Simulation summary

compound; space group; system; theory; remark; ionisation energy [eV]
Zn2BeMgO4; I-42m, No. 121; (1 0 0) facet, 11.0 Å thick film; BEEF-vdW; -; 6.45
ZnBeSe2; -; slab cut parallel to the (010) plane, around 8 Å thick, {110} surface in the parent cubic setting; vdW-DF2; -; 5.74
Ga2InAsSb2; Cm, No. 8; (0 1 0) facet, 8.6 Å thick film; DFT (r2SCAN); -; 4.85
PtS2; Pbca; sheet, 1 layer; SCAN+rVV10; -; 5.92
α-ZrI2; -; two-dimensional structure, 2 monolayers; rVV10; -; 4.20
LaCa2SbO6; P21/c, No. 14; (0 0 1) facet, 12.3 Å thick film; hybrid DFT (HSE06); doubtful: the cells may differ in a second way, such as a distortion that only some of them made, so their differences needn't come from the stated change; 5.16
SnCs2BrI3; Immm, No. 71; (1 0 0) facet, 11.5 Å thick film; hybrid DFT (HSE06); -; 4.96
RbGeVCl6; P312, No. 149; (11-20) facet, 9.8 Å thick film; HLE16; -; 7.59
SrLi2Se2; P-3m1, No. 164; (11-20) facet, 6.4 Å thick film; TPSS; -; 4.68
AcFBrI; -; S substituting for F in a sheet, 1 in 9; HISS; doubtful; 7.44
ScY5N6; C2/m, No. 12; (0 1 0) facet, 5.1 Å thick film; HISS; -; 2.78
MgCa2O3; P-3m1, No. 164; (11-20) facet, 6.5 Å thick film; DFT (r2SCAN); -; 4.08